Calculated properties

Compound, Space group, Case, Theory, Remark, Result
Mg at the coincidence interface of Ir(111) with β-Si3N4(0001), -, "substituting on the most open Ir site, one solute atom per 1.60 nm², matched at 25:3 surface cells, rotated by 30°, Si3N4 strained by 3.2% and 3.2%", r2SCAN, "not checked against measurements; an idealized interface, with no sites tried inside the Si3N4; the solute relaxes over 1 Å off that site", "solute binding energy relative to a substitutional site in bulk Ir, negative if bound -1.19 eV"
zinc-blende InP, F-43m, "S on P's site next to a vacancy of In, in its lowest form at each charge", DD-r2SCAN, -, "relaxation volume of the defect with charge -1, electron chemical potential at the VBM -13.8 Å3; relaxation volume of the defect with charge -1, electron chemical potential at the CBM -27.8 Å3; lowest (most negative or least positive) strain derivative of the formation energy among defect orientations, (001) biaxial tension, charge state -1, Fermi level at the valence band maximum 41 meV/%; upper bound over defect orientations of the formation energy change per unit tensile biaxial strain in the (001) plane, charge -1, Fermi level at VBM 63 meV/%; dE_f/dε for uniaxial stress ∥ [110] (ε > 0 in tension, q = -1, EF = E_VBM, min. over orientations) 12 meV/%; strain coefficient of the formation energy (tension positive) for uniaxial loading along [110] with free lateral relaxation, most positive over orientations, charge -1, Fermi level at EV 50 meV/%"
Ti-site Be in amorphous Ti₃₈B₂₅N₃₇, -, unweighted average over sites, RPBE on r2SCAN geometries, not checked against measurements; a learned potential made the glass; some hops differ from the host atom's; only 2 sites gave a value; sites were chosen for an easy hop of the host's atom, binding energy to a neighboring Ti vacancy (positive = attractive) 0.11 eV; relative activation energy for vacancy hopping vs Ti (barrier difference less binding) -0.78 eV
"H-transfer step from adsorbed SiHCl₂ to the Rh(100) surface, SiHCl₂* → SiCl₂* + H*", -, -, RPBE//rev-vdW-DF2, the saddle is mainly another motion than the bond's breaking; the top lies below the separated reactants or products, activation energy from the adsorbed reactant -0.02 eV
HfO2, P42/nmc, "Li on Hf's site, with the pure elements as reservoirs", r2SCAN with HSE06 band edges, not converged with the cell's size; not checked against measurements, defect formation energy at mid-gap 5.39 eV; most stable charge state with the Fermi level at midgap -3 e
amorphous In-Ga-Zn oxide (In:Ga:Zn = 5:1:6), -, "Zn atom (bonded to 4 O; 3.67 Å from the defect) at an O vacancy holding one H (charge +1; as H on metal; the missing O was bonded to 2 In and 1 Ga; nearest metals Ga at 1.8 Å, In at 2.5 Å, In at 2.5 Å, Zn at 3.2 Å and In at 3.6 Å)", r2SCAN, such values missed their lab check; a learned potential made the glass, QCC C_Q for Zn-67 19.2 MHz; η (EFG) 0.48
gaseous RuEt(CO), -, name: carbonyl(ethyl)ruthenium, binary-encounter-Bethe (BEB) theory on G0W0 levels//ωB97X-D3(BJ), not checked against measurements, electron-impact TICS at 8 eV 0.107 Å²; electron-impact TICS at 10 eV 1.14 Å²; electron-impact TICS at 12 eV 2.38 Å²; electron-impact TICS at 15 eV 4.24 Å²; electron-impact TICS at 20 eV 7.80 Å²; electron-impact TICS at 30 eV 12.6 Å²
amorphous In-Zn oxide (In:Zn = 1:3), -, "O atom (bonded to 2 In and 2 Zn; 2.83 Å from the defect) at interstitial H (charge -1; as H on metal; nearest metals Zn at 1.6 Å, Zn at 1.7 Å, Zn at 2.7 Å, In at 2.9 Å and Zn at 3.2 Å)", LAK on r2SCAN geometries, such values missed their lab check; a learned potential made the glass; usually not the lowest form at this charge; includes a lasting rearrangement of the glass, ¹⁷O QCC (C_Q) 4.05 MHz
tetragonal CuAu, "P4/mmm, #123", "(110) surface plane, L1_0 17.1 Å slab relaxed in a (1×1) surface cell, cut across a 1.42 Å interplanar gap, Au-terminated side (opposite side Cu-terminated), surface-layer Au atom", r2SCAN, -, outward displacement from the ideal bulk position 0.04 Å; displacement parallel to the surface from the ideal bulk site 0.00 Å; Bader effective charge Q -0.24 e; shortest gold-copper distance 2.668 Å
single Sb adatom on bare rutile TiO2(110), -, "adsorption only, no surface reaction", PBEsol, the same calculation in r2SCAN+rVV10 missed its lab check; depends on the slab's thickness, binding energy relative to the free atom (positive = bound) 1.61 eV
"wurtzite-type ZnO(10-10), clean surface", -, "ligand transfer O* + SOF2 → O-SOF* + F*, which hands F to a top Zn atom (originally bonded to 3 O), surface unit cell of 1.34 nm²", transition-state theory on HSE06-D3(BJ)//r2SCAN+rVV10, not checked against measurements, "log10 of the rate per vacant site in s⁻¹ for barrier crossing from the gas phase, 1 Torr and 150 °C 3.7; log10 of the rate per vacant site in s⁻¹ for barrier crossing from the gas phase, 1 Torr and 250 °C 3.1; log10 of the rate per vacant site in s⁻¹ for barrier crossing from the gas phase, 1 Torr and 350 °C 2.6; log10 of the surface reaction rate constant in s⁻¹ at 150 °C, from the adsorbed state 5.5; log10 of the surface reaction rate constant in s⁻¹ at 250 °C, from the adsorbed state 6.7; log10 of the surface reaction rate constant in s⁻¹ at 350 °C, from the adsorbed state 7.6"
glassy In₂O₃, -, "O atom (bonded to 3 In; 2.93 Å from the defect) at an O vacancy with one H 2.1 Å away (charge -1; as H on metal; the missing O was bonded to 3 In; the metals nearest to the vacant site are In at 1.6 Å, In at 1.8 Å, In at 2.1 Å, In at 3.6 Å and In at 3.8 Å)", r2SCAN, "not checked against measurements; a learned potential made the glass; it may ionize in a larger cell; metals trap two of the electrons, and in HSE06 such forms are almost never as stable as charge +1; without the cell's charged background, about 0.2 eV higher per unit of positive charge; with the core hole its sign may differ", "O 1s binding energy shift without final-state effects, relative to the O average in the defect-free film -0.60 eV; O 1s BE shift (initial state only, same atom, defective minus pristine) 0.00 eV"
amorphous gallium-zinc oxide (1:5 Ga:Zn), -, "Zn atom (with a share of the trapped electrons; neighbours O at 1.99, 2.01 and 2.13 Å; nearest metal Zn at 2.48 Å; 1.72 Å from the defect) at an O vacancy holding one H (charge -1; as H on metal; the missing O was bonded to 4 Zn; nearest metals Zn at 1.6 Å, Zn at 1.7 Å, Zn at 1.7 Å, Zn at 2.2 Å and Zn at 3.5 Å)", HSE06 ΔSCF on r2SCAN geometries, "not checked against measurements; a learned potential made the glass; metals trap two of the electrons, and in HSE06 such forms are almost never as stable as charge +1; without the cell's charged background, about 0.2 eV higher per unit of positive charge", XPS chemical shift ΔEb of the Zn 2p level relative to its mean in the defect-free film 0.15 eV
aqueous oxidation of the Si-Si bond of SiH2-SiH2 in the ring SiH2(SiH2)4 (a cluster model of amorphous silicon) by H2O2, -, "3 extra explicit H2O, [etchant] = 1 M, multistep oxidation pathway", ωB97M-V/C-PCM//B3LYP-D4, this method missed its lab check; the change with temperature is unreliable, log10(k_Eyring/s⁻¹) per bond at 80 °C with 1 mol/L etchant -9.4
bare W(110) substrate, -, "ordered monolayer of the thiol C6HF5S (R-SH → RS* + ½ H2, R = pentafluorophenyl), packing density 2.83 molecules/nm², 1 per supercell", BEEF-vdW on rev-vdW-DF2 geometries, not checked against measurements, work function Φ of the uncoated substrate 5.07 eV
zinc-blende GaAs, F-43m, "As on Ga's site next to B on Ga's site, in its lowest form at each charge", r2SCAN, -, (+/0) charge transition level above the VBM 0.51 eV; pressure coefficient of the (+1/0) charge transition level with respect to the valence band edge 9 meV/GPa; pressure coefficient of EC − ε(+1/0) 101 meV/GPa